Simulation summary

tetragonal ordered Ga$_{0.5}$Al$_{0.5}$N (P4/mmm, #123), (110)-oriented surface, slab thickness = 12.4 Å
functional: r2SCAN+SOC
ionization energy: 4.42 eV

cubic rubidium auride (Pm$\bar{3}$m, #221), (110)-oriented surface, slab thickness = 17.8 Å
functional: TPSS
ionization energy: 3.40 eV

hexagonal germanium carbide (P6$_3$/mmc, #194), 2D sheet, 5-layer
functional: rSCAN
ionization energy: 5.17 eV

orthorhombic ordered Sn$_{0.5}$Ge$_{0.5}$Se (Pmc2$_1$, #26), 2D sheet, 2-layer
functional: HSE06@PBE
remark: doubtful
ionization energy: 5.01 eV

orthorhombic ordered Sn$_{0.25}$Si$_{0.75}$ (Fmm2, #42), (010)-oriented surface, film thickness: 14.4 Å, termination: H
functional: GGA-PBEsol
ionization energy: 4.35 eV

indium phosphide, (110)-oriented surface, slab thickness = 12.6 Å
functional: HSE06@PBE
ionization energy: 5.58 eV
experiment: ionisation energy = 5.69 eV (zincblende, (110) face, 300 K, photoemission)

MgO (Fm-3m), (110) surface, 7.4 Å film
functional: HSE06@PBE
ionization energy: 5.94 eV
experiment: MgO (Fm-3m): ionisation energy = 6.7 eV (MIES)

B-tantalum pentoxide (C2/c, #15), (001)-oriented surface, slab thickness = 5.4 Å
functional: SCAN
ionization energy: 7.84 eV